First-principles data

Task: estimate the PET-OMAD-S (machine-learned potential) result for tetragonal ordered W0.5Mo0.5Rh (P4/mmm).
Answer: mean atomic volume 14 Å^3/atom